Simulation summary

| Formula | Space group | Functional | Cell volume per atom [A^3/atom] |
|---|---|---|---|
| ZnNi(CN)2 | P3m1 | DFT (r2SCAN) | 11.8 |
| LiBa$_2$AlO$_4$ | No. 36 | DFT-PBE | 15.4 |
| Cs$_2$RbHgF$_6$ | No. 225 | DFT (r2SCAN) | 22.0 |
| Hg$_4$AsSeI | No. 160 | r2SCAN+rVV10 | 33.2 |